First-principles data

Compound & Case & Functional & Remark & Difference of the Hf 4f binding energy from that of gaseous HfF4 (the solid's counted from the Fermi level, and the gas's from the vacuum level) [eV] \\
\hline
TiN(111)/orthorhombic Hf$_{0.5}$Zr$_{0.5}$O$_{2}$/TiN(111) stack & Hf atom (bonded to 1 H at 2.00 Å and 6 O at 2.06 to 2.48 Å; bonded to the added H; 2.7 Å into the orthorhombic Hf0.5Zr0.5O2 from the electrode's outer plane that the polarization points away from) at interstitial H (1.8 Å into the orthorhombic Hf0.5Zr0.5O2 from the electrode's outer plane that the polarization points away from) in a stack & PBEsol ΔSCF on r²SCAN geometries & atoms' shifts narrowly missed their lab check; one small model of the interface; the stack's own moments are left out; a final state screened by an electron from the metal, up to 1 eV under the poorly screened one; the oxide's binding energies are probably too high & -8.76 \\
amorphous HfO2 between TiN(001) electrodes & Hf atom (bonded to 6 O at 1.95 to 2.50 Å and 1 N at 2.31 Å; bonded to the added O; 2.4 Å into the amorphous HfO2 from the electrode's outer plane) at interstitial O (1.9 Å into the amorphous HfO2 from the electrode's outer plane) in a stack & LAK ΔSCF on r²SCAN geometries & atoms' shifts narrowly missed their lab check; one small model of the interface; the stack has a lower, rebuilt form; includes a wider rearrangement of the stack; atoms move off their sites; a final state screened by an electron from the metal, up to 1 eV under the poorly screened one; the oxide's binding energies are probably too high & -8.15 \\